DFT results

compound  symmetry  case  theory  N(E) within ~0.4 eV of E$_F$ [states/eV per atom]
TiWNi$_2$Si$_2$  P2$_1$/m  at 7.5 GPa  GGA-PBEsol  0.605
Pb3Cu2Zn2P4  P-3m1  -  HSE  0.137